Computed values

Compound & Symmetry & Theory & Atomic volume [A^3/atom] \\
\hline
B20 CoGe & P213 & r2SCAN meta-GGA & 12.0 \\
SmBi(PO4)2 & P21 & r2SCAN meta-GGA & 12.1 \\
ScTi$_{2}$PtN & I4/mcm & r²SCAN+rVV10 & 14.3 \\
LiSnAsTe & Pmn2$_{1}$ & DFT (PBEsol) & 28.8 \\
YCuZn2O4 & P-3m1 & r2SCAN meta-GGA & 13.4 \\
BiBrF$_{2}$ & P2$_{1}$/m & r²SCAN+rVV10 & 18.2 \\
CuInSiO4 & I-4 & r2SCAN meta-GGA & 13.8 \\
LiBiI$_{4}$ & P2/c & r²SCAN+rVV10 & 37.3 \\